Simulation summary

According to DFT-r2SCAN, a Sb substitutional on Pb (SbPb) (site 2 of 3) in Pb6STe5 [P-3m1, No. 164] (1 of 24 replaced) has an a-axis length of 4.555 Å, a c-axis length of 22.24 Å, a ⟨d_NN⟩ (dopant site, 6-fold coordination) of 3.125 Å and a ΔV/V (per-atom volumes) of -0.274 %.

At the DFT-r2SCAN level, a Fe substitutional on Mo (FeMo) in wolframite-type MoNiO4 (1 of 4 replaced) (remark: not the ground state) shows an a-axis length of 4.485 Å, a b of 5.556 Å, a c-axis length of 4.845 Å, a ⟨d_NN⟩ (dopant site, 6-fold coordination) of 1.889 Å and a ΔV/V (per-atom volumes) of -4.063 %.

According to DFT-r2SCAN, a Sb substitutional on Ge (SbGe) in Cu2Sb-type AlGeMn (1 of 8 replaced) has an a-axis length of 3.914 Å, a c-axis length of 6.009 Å, a ⟨d_NN⟩ (dopant site, 9-fold coordination) of 2.757 Å and a ΔV/V (per-atom volumes) of 3.444 %.

According to DFT-HSE06, Cs3RbCd2Pb2 [Pm] has an a-axis length of 7.396 Å, a b of 7.068 Å and a c-axis length of 7.657 Å.

At the DFT-r2SCAN level, CdPb6Te7 [I4/mmm, No. 139] shows an a-axis length of 4.572 Å and a c-axis length of 45.42 Å.

According to DFT-r2SCAN, a Hf substitutional on vanadium (Hf_{V}) (site 1 of 2) in C3NbTaV [P3m1, No. 156] (x_Hf = 25%) has an a-axis length of 3.131 Å, a c-axis length of 15.18 Å, a ⟨d_NN⟩ (dopant site, 6-fold coordination) of 2.272 Å and a ΔV/V (per-atom volumes) of 2.640 %.

At the DFT-HSE06 level, AuClI2Rb4 [P2/m, No. 10] shows an a-axis length of 8.786 Å, a b of 5.063 Å and a c-axis length of 8.801 Å.

According to DFT-r2SCAN, a Zn substitutional on Ga (ZnGa) in BGaRu2 [P21/m, No. 11] (1 of 8 replaced) has an a-axis length of 2.941 Å, a b of 5.962 Å, a c-axis length of 5.582 Å, a ⟨d_NN⟩ (dopant site, 9-fold coordination) of 2.582 Å and a ΔV/V (per-atom volumes) of -0.088 %.